Task: estimate the LAK on r²SCAN geometries result for an In atom (bonded to 5 O at 2.06 to 2.25 Å) in a-InGaZnO₄ cooled at a rate of 270 × 10¹² K/s (defect-free, melt-quenched sample 5) (remark: such values missed their lab check, which had only other elements; a learned potential made the glass).
Answer: quadrupole coupling constant C_Q of ¹¹⁵In 189 MHz